DFT results

Calculations on NbMgO3 (space group Pm-3m) with DFT-PBEsol yield an electronic density of states near the Fermi level (within about 0.2 eV) of 0.273 states/eV per atom.

With WC, we obtain for NiRuGe2 (space group P4/mmm) ((001) biaxial strain, ε∥ = +3%, ε⊥ = 0) an electronic density of states near the Fermi level (within about 0.2 eV) of 0.673 states/eV per atom.